First-principles data

crystal; symmetry; system; theory; HSE06+SOC band gap of the bands used [eV]
AlGa₃In₈As₁₂; I-4; temperature: 300, bands: hse06, carriers: electrons, doping: 19; r²SCAN's bands fitted to HSE06's (with spin-orbit coupling); 0.61